DFT results

[rev-vdW-DF2//r2SCAN+rVV10] Si(100)-(2×1), with one F on each dimer atom, etch step (*Si)2(*SiF)SiF + ClF(g) → (*Si)(*SiF)SiF2 + *SiCl (ClF breaking the Si-Si back bond), 1.18 nm² cell (remark: not checked against measurements): E_ads of the reactant (negative if bound) = -0.26 eV, ΔE (separated reactants → product) = -3.73 eV
[LAK on r2SCAN geometries] amorphous Ga2O3, O atom (bonded to 3 Ga; 3.38 Å from the defect) at an O vacancy holding two H (charge +2; as one H on metal and a hydroxyl; the missing O was bonded to 3 Ga; nearest metals Ga at 1.8 Å, Ga at 1.9 Å, Ga at 2.4 Å, Ga at 3.1 Å and Ga at 3.5 Å) (remark: such values missed their lab check; a learned potential made the glass): C_Q (e²qQ/h) of ¹⁷O = 5.71 MHz
[PBEsol on r2SCAN+rVV10 geometries] freestanding (101)-oriented ZrO2 thin film 8 cation layers thick, cut from the ferroelectric orthorhombic Pca2_1 phase, polar axis c, at -3% biaxial strain, bare, faces named by its polarization as cut (remark: not checked against measurements): parent-crystal energy at the film's strain, referenced to the bulk monoclinic P21/c phase at zero strain = 113.3 meV per cation
[transition-state theory on ωB97M-V//PBE0-D3(BJ)] gas-phase reaction TiH(NMe2)3 → Ti(NMe2)2 + HNMe2 (remark: not checked against measurements; the saddle lies below the separated products; unsure, as CCSD(T) disagrees; the program warned about an electronic state; the products need a change of spin): lg(k∞/s⁻¹) at T = 200 °C = -8.3, lg(k∞/s⁻¹) at T = 300 °C = -4.5, lg(k∞/s⁻¹) at T = 400 °C = -1.8